Task: estimate the r2SCAN result for rhombohedral YInAlGaO6 [R3, no. 146] (remark: doubtful: it includes the strain energy of another functional's geometry).
Answer: energy relative to the composition-weighted average of YInGa2O6 and YInAl2O6 in their R3 forms -4.056 meV per atom